Simulation summary

| Formula | Case | Functional | Remark | Thermochemical threshold energy at 0 K [eV] |
|---|---|---|---|---|
| gas-phase dissociative ionization e⁻ + AlMe2(OPh) → AlMe2 + OPh⁺ + 2 e⁻ | - | B2GP-PLYP-D3(BJ)//ωB97X-D3(BJ) | not checked against measurements | 12.95 |
| dissociative attachment process e + CHF2Cl → F⁻ + CHFCl in the gas phase | - | ωB97M-V//ωB97X-D3(BJ) | not checked against measurements | 1.74 |
| the gas-phase dissociative ionization e⁻ + Mo(SiMe3)F5 → Mo(SiMe3)F4⁺ (rearranged) + F + 2 e⁻ | - | PBE0-D3(BJ)//ωB97X-D3(BJ) | not checked against measurements; the neutral has a lower form | 10.38 |
| the gas-phase dissociative electron attachment e⁻ + AlCl3(NCMe) → AlCl2(NCMe)⁻ (as loosely held pieces) + Cl | NCMe: acetonitrile | r2SCAN-D4//ωB97X-D3(BJ) | not checked against measurements | 3.55 |